dissociative electron attachment to gas-phase CrO2F yielding O⁻ and CrOF by PBE0-D3(BJ)//ωB97X-D3(BJ) (remark: not checked against measurements) → E_th (thermochemical, 0 K) 2.88 eV
electron-induced fragmentation of a free ZnCl(NC4H8) molecule into ZnCl + NC4H8⁺ + 2e⁻ with the ion in a rearranged structure, ligand: pyrrolidino by PBE0-D3(BJ)//ωB97X-D3(BJ) (remark: not checked against measurements) → E_th (thermochemical, 0 K) 7.93 eV
gas-phase dissociative ionization e⁻ + MoOCl(OEt) → MoOCl + OEt⁺ (rearranged) + 2 e⁻ by r²SCAN-D4//ωB97X-D3(BJ) (remark: not checked against measurements) → E_th (thermochemical, 0 K) 10.45 eV
gas-phase ion-pair formation e⁻ + Al(iPr)Cl2 → AlCl2⁻ + iPr⁺ + e⁻ by ωB97M-V//ωB97X-D3(BJ) (remark: not checked against measurements) → E_th (thermochemical, 0 K) 8.01 eV
the gas-phase dissociative ionization e⁻ + Ti(NH2)3(NMe2) → Ti(NH2)3⁺ + NMe2 + 2 e⁻ by B2GP-PLYP-D3(BJ)//ωB97X-D3(BJ) (remark: not checked against measurements) → E_th (thermochemical, 0 K) 9.64 eV
gas-phase dissociative electron attachment e⁻ + PhOMe → C7H7O (SMILES [CH2]Oc1ccccc1) + H⁻, parent molecule: anisole by PBE0-D3(BJ)//ωB97X-D3(BJ) (remark: not checked against measurements) → E_th (thermochemical, 0 K) 3.39 eV
gas-phase DEA channel Ru(C6H6)2 + e⁻ → Ru(C6H6)⁻ + C6H6 by ωB97M-V//ωB97X-D3(BJ) (remark: not checked against measurements) → E_th (thermochemical, 0 K) 1.60 eV
the gas-phase dissociative electron attachment e⁻ + SiFBrI2 → SiBrI2 + F⁻ by ωB97M-V//ωB97X-D3(BJ) (remark: not checked against measurements) → E_th (thermochemical, 0 K) 2.93 eV
the gas-phase dissociative ionization e⁻ + ReO2Cl → ReOCl + O⁺ + 2 e⁻ by CCSD(T)//ωB97X-D3(BJ) (remark: not checked against measurements; a large triples correction) → E_th (thermochemical, 0 K) 20.34 eV
gas-phase dissociative electron attachment e⁻ + SnMeBr2 → SnMeBr + Br⁻ by ωB97M-V//ωB97X-D3(BJ) (remark: not checked against measurements) → E_th (thermochemical, 0 K) -1.30 eV
gas-phase ion-pair formation e⁻ + TaCl2(OEt) → TaCl(OEt)⁺ + Cl⁻ + e⁻ by r²SCAN-D4//ωB97X-D3(BJ) (remark: not checked against measurements; a ground state's spin is unsure) → E_th (thermochemical, 0 K) 8.22 eV
gas-phase dissociative ionization e⁻ + Br2 → Br⁺ + Br + 2 e⁻, parent molecule: bromine by ωB97M-V//ωB97X-D3(BJ) → E_th (thermochemical, 0 K) 13.50 eV